Simulation summary

C [Fd-3m], Al on C's site, charge +1, 2 unpaired electrons; r2SCAN meta-GGA (remark: rough, as its spin state depends on the k-points); distance between Al and its nearest C neighbour: 1.76 Å; 2nd to 4th shortest Al–C interatomic distance: 1.80 Å
4H-SiC [P63mc], Al on Si's site, 4H polytype, hexagonal (h) Si site, charge -1; HSE06 hybrid DFT; Al-C bond length (3 nearest C atoms): 1.96 Å; Al–C bond-stretching force constant (3 nearest C neighbours): 9.4 eV/Å²; distance between Al and its 4th closest C neighbour: 1.98 Å; k<sub>stretch</sub>(Al–C) for the 4th nearest C: 8.7 eV/Å²